monoclinic HfO2 in P21/c, S on O's site next to Ti on Hf's site, charge +1, spin 1/2, on the O site with 3 Hf at a mean 2.08 Å, about C1 symmetry, nucleus: O with 4 Hf at 2.15 to 2.26 Å, 2.89 Å from the atom with the most spin by HSE06 (remark: this charge is never the stable one) -> isotropic ¹⁷O hyperfine coupling a -12.0 MHz, axial ¹⁷O hyperfine coupling b (A∥ = a + 2b) -5.72 MHz, quadrupole coupling eQVzz/h of ¹⁷O -0.60 MHz, field-gradient asymmetry η 0.21, net spin on the atom (in its Voronoi cell) 0.038 electrons, net s spin on the atom (in its PAW sphere) 0.002 electrons
monoclinic O2Zr in P21/c, Ti_Zr-Mg_Zr associate, charge -1, spin 1/2, about C1 symmetry, nucleus: O with 2 Zr at 2.01 to 2.04 Å and 1 Mg at 2.10 Å, 2.71 Å from the atom with the most spin by HSE06 (remark: this charge is never the stable one) -> isotropic ¹⁷O hyperfine coupling a -6.85 MHz, axial ¹⁷O hyperfine coupling b (A∥ = a + 2b) -6.75 MHz, quadrupole coupling eQVzz/h of ¹⁷O 1.07 MHz, field-gradient asymmetry η 0.15, net spin on the atom (in its Voronoi cell) 0.037 electrons, net s spin on the atom (in its PAW sphere) 0.001 electrons
theta-Al2O3 in C2/m, vacancy of Al next to interstitial H, charge -1, spin 1/2, on the Al site with 4 O at a mean 1.77 Å, about Cs symmetry, nucleus: O with 2 Al at 1.89 to 1.90 Å, with the most spin by PBEsol on HSE06 geometries -> isotropic ¹⁷O hyperfine coupling a -30.6 MHz, axial ¹⁷O hyperfine coupling b (A∥ = a + 2b) -107 MHz, quadrupole coupling eQVzz/h of ¹⁷O -11.8 MHz, net spin on the atom (in its Voronoi cell) 0.723 electrons
HfSiO4 in I41/amd, La on Hf's site next to a vacancy of O, charge -2, spin 1/2, about Cs symmetry, nucleus: O with 1 Si at 1.70 Å and 2 Hf at 2.09 to 2.28 Å, 2.28 Å from the atom with the most spin by DD-PBE0 on HSE06 geometries -> isotropic ¹⁷O hyperfine coupling a 14.9 MHz, axial ¹⁷O hyperfine coupling b (A∥ = a + 2b) 0.81 MHz, quadrupole coupling eQVzz/h of ¹⁷O -2.46 MHz, net spin on the atom (in its Voronoi cell) 0.006 electrons
HfO4Zr in Pc, Sr_Hf-N_O associate, polar orthorhombic phase, Hf and Zr in alternate (001) planes, charge 0, spin 1/2, on the O site with 2 Hf and 1 Zr at a mean 2.11 Å, about C1 symmetry, nucleus: O with 2 Hf at 1.99 to 2.18 Å and 1 Zr at 2.12 Å, 2.72 Å from the atom with the most spin by r²SCAN on HSE06 geometries (remark: in a test radical the isotropic part was over 25% off the all-electron value) -> isotropic ¹⁷O hyperfine coupling a -7.85 MHz, axial ¹⁷O hyperfine coupling b (A∥ = a + 2b) -3.72 MHz
anatase (O2Ti), vanadium dopant on a Ti site, charge +2, spin 1/2, about C1 symmetry, nucleus: O with 3 Ti at 1.91 to 2.00 Å, 2.72 Å from the atom with the most spin, mean of 2 alike by DD-PBE0 on HSE06 geometries (remark: a lower, rearranged state exists) -> isotropic ¹⁷O hyperfine coupling a -8.08 MHz, axial ¹⁷O hyperfine coupling b (A∥ = a + 2b) -7.15 MHz, net spin on the atom (in its Voronoi cell) 0.042 electrons
ZrSiO4 in I41/amd, F on O's site next to Y on Zr's site, charge +1, spin 1/2, about C1 symmetry, nucleus: O with 1 Si at 1.60 Å, 1 Zr at 2.21 Å and 1 Y at 2.33 Å, 2.53 Å from the atom with the most spin by PBEsol on HSE06 geometries -> isotropic ¹⁷O hyperfine coupling a -1.57 MHz, axial ¹⁷O hyperfine coupling b (A∥ = a + 2b) -9.17 MHz, quadrupole coupling eQVzz/h of ¹⁷O -2.74 MHz, net spin on the atom (in its Voronoi cell) 0.057 electrons
C-type O3Y2, V_O-Ge_Y associate, charge -2, spin 1/2, on the Y site with 6 O at a mean 2.28 Å, about C1 symmetry, nucleus: O with 4 Y at 2.19 to 2.32 Å, 3.43 Å from the atom with the most spin by HSE06 -> isotropic ¹⁷O hyperfine coupling a -10.1 MHz, axial ¹⁷O hyperfine coupling b (A∥ = a + 2b) -2.44 MHz, quadrupole coupling eQVzz/h of ¹⁷O -0.86 MHz, field-gradient asymmetry η 0.63, net spin on the atom (in its Voronoi cell) 0.033 electrons, net s spin on the atom (in its PAW sphere) 0.001 electrons